Calculated properties

Formula  Symmetry  Theory  Result
ordered Rb$_{2.5}$K$_{0.5}$Bi  P$\bar{6}$m2, hexagonal  HSE  calculated smallest direct band-gap energy E$_{g}$,dir 0.45 eV; calculated band gap including spin-orbit coupling 0.00 eV
Mn$_{8}$N  I4/mmm, tetragonal  r²SCAN  L* (CIELAB colour) 71; color coordinate a* 0.00; CIELAB b* 5; CIELAB chroma C* 5